DFT results

## Cu$_{2}$MgO$_{4}$ (space group I4$_{1}$/amd), (103) surface
r2SCAN+U results
surface energy: 1.09 J m⁻²

## CuHg$_{2}$GaTe$_{4}$ (space group P-42m), (110) surface
r2SCAN+rVV10 results
surface energy: 0.36 J m⁻²

## Hf8O15 (space group P1), (111) surface
DFT (r2SCAN) results
surface energy: 1.46 J m⁻²

## Ag$_{2}$Bi$_{4}$O$_{6}$(CO$_{3}$) (space group Fmm2), (711) surface
r2SCAN+rVV10 results
surface energy: 0.78 J m⁻²

## CsSrAsSe$_{4}$ (space group P2$_{1}$2$_{1}$2$_{1}$), (100) surface
r2SCAN+rVV10 results
surface energy: 0.26 J m⁻²

## Ca$_{2}$Pd$_{3}$Zn (space group R-3m), (11-26) surface
DFT (r2SCAN) results
surface energy: 1.13 J m⁻²

## monoclinic WO$_{3}$ (space group P2$_{1}$/c), (001) surface
DFT (r2SCAN) results
remark: may be polar
surface energy: 2.06 J m⁻²

## Y$_{4}$NiRh$_{2}$Pd (space group R-3m), (12-38) surface, without spin polarization
DFT-PBEsol results
surface energy: 1.39 J m⁻²

## TiW (space group Fd-3m), (110) surface
DFT-PBEsol results
surface energy: 2.56 J m⁻²

## Mg$_{2}$SnTe$_{4}$ (space group I-4), (100) surface
r2SCAN+rVV10 results
surface energy: 0.43 J m⁻²

## Li$_{2}$Zn$_{3}$GeP$_{4}$ (space group P-42m), (101) surface
DFT (r2SCAN) results
surface energy: 0.77 J m⁻²

## Zr6Ti2Re (space group C2/m), (001) surface
DFT (r2SCAN) results
surface energy: 1.73 J m⁻²

## TaW2Si6 (space group I4/mmm), (001) surface
DFT (r2SCAN) results
surface energy: 2.47 J m⁻²

## Pd$_{16}$Se$_{7}$ (space group I-43m), (211) surface
DFT (r2SCAN) results
remark: perhaps lowered by a distortion
surface energy: 0.89 J m⁻²

## Mo$_{2}$AsTe$_{4}$ (space group R-3m), (0001) surface
r2SCAN+rVV10 results
surface energy: 0.20 J m⁻²

## Ga$_{5}$Al$_{7}$O$_{17}$ (space group Cm), (010) surface
DFT (r2SCAN) results
surface energy: 1.64 J m⁻²

## HfZrAl$_{5}$Si (space group Imm2), (114) surface
DFT (r2SCAN) results
surface energy: 1.30 J m⁻²

## Zr$_{5}$Pb$_{2}$Te (space group Cmcm), (111) surface
r2SCAN+rVV10 results
surface energy: 1.43 J m⁻²

## Be$_{3}$Ti$_{4}$N$_{6}$ (space group R3m), (10-17) surface
DFT (r2SCAN) results
surface energy: 1.82 J m⁻²

## MoSi$_{2}$ (space group Cccm), (131) surface
DFT (r2SCAN) results
surface energy: 2.25 J m⁻²

## NaPd3H4 (space group Pbam), (100) surface
DFT (r2SCAN) results
remark: perhaps lowered by a distortion
surface energy: 0.74 J m⁻²

## Cs$_{2}$Te$_{2}$S (space group Cc), (130) surface
r2SCAN+rVV10 results
surface energy: 0.28 J m⁻²

## ScTi$_{2}$Ru$_{3}$ (space group Cmmm), (010) surface
DFT (r2SCAN) results
surface energy: 2.43 J m⁻²

## Li$_{5}$Al$_{10}$Nb$_{3}$V$_{2}$N$_{20}$ (space group P2$_{1}$), (102) surface
DFT (r2SCAN) results
remark: may be polar
surface energy: 1.92 J m⁻²